DFT results

Q: What does HISS give for the (100) surface of Zn2SnSiAs4 (I-42m) (5.7 Å film) (remark: doubtful: it includes the strain energy of another functional's geometry)?
A: The surface energy is 0.83 J/m2.

Q: What does HSE06 give for cubic NaLi2Sb(110) surface (Fm-3m) (film thickness 16.7 Å)?
A: The surface energy is 0.53 J/m2.

Q: What does LDA give for the (101) surface of NbW4Mo5 (P4/mmm) (9.3 Å film) (remark: doubtful: it includes the strain energy of another functional's geometry)?
A: The surface energy is 3.83 J/m2.

Q: What does r2SCAN give for the (10-11) surface of Nb3N2 (R-3c) (6.5 Å film)?
A: The surface energy is 2.51 J/m2.

Q: What does LDA give for tetragonal Cd2SSe(110) surface (I4_1/amd) (film thickness 7.8 Å) (remark: doubtful: it includes the strain energy of another functional's geometry)?
A: The surface energy is 0.68 J/m2.

Task: estimate the r2SCAN result for rhombohedral CsYbS2(11-20) surface (R-3m) (film thickness 7.9 Å).
Answer: surface energy 0.54 J/m2

Task: estimate the r2SCAN result for orthorhombic Pt5Zn2Al(100) surface (Pbam) (film thickness 13.5 Å).
Answer: surface energy 1.94 J/m2

Task: estimate the PBEsol result for hexagonal Ba2CuZn(10-10) surface (P6_3/mmc) (film thickness 7.7 Å).
Answer: surface energy 0.64 J/m2

Task: estimate the r²SCAN+rVV10 result for trigonal CdCo2F6(10-11) surface (P-31m) (film thickness 13.2 Å) (remark: doubtful: it includes the strain energy of another functional's geometry).
Answer: surface energy 0.70 J/m2

Q: What does BEEF-vdW give for trigonal Hf10Ga6N(10-11) surface (P-31m) (film thickness 8.7 Å) (remark: doubtful: it includes the strain energy of another functional's geometry)?
A: The surface energy is 2.01 J/m2.

Q: What does HSE06 give for hexagonal Zr3IrGa5(10-10) surface (P-62m) (film thickness 11.5 Å) (remark: doubtful: it includes the strain energy of another functional's geometry)?
A: The surface energy is 1.52 J/m2.

Task: estimate the r2SCAN result for monoclinic calcium pyroniobate(110) surface (C2/m) (film thickness 5.5 Å).
Answer: surface energy 0.82 J/m2

Q: What does PBEsol give for monoclinic HgSn3SbP(010) surface (P2_1/m) (film thickness 7.9 Å)?
A: The surface energy is 0.48 J/m2.

Q: What does HSEsol give for hexagonal Y2MnGa3(10-10) surface (P6_3/mmc) (film thickness 14.3 Å) (remark: doubtful: it includes the strain energy of another functional's geometry)?
A: The surface energy is 1.26 J/m2.

Task: estimate the PBEsol result for orthorhombic GaAlSb2(110) surface (Pca2_1) (film thickness 10.6 Å).
Answer: surface energy 0.72 J/m2

Q: What does r²SCAN+SOC give for monoclinic Au6Ag2Zn3(100) surface (C2/m) (film thickness 13.9 Å) (remark: doubtful: it includes the strain energy of another functional's geometry)?
A: The surface energy is 1.08 J/m2.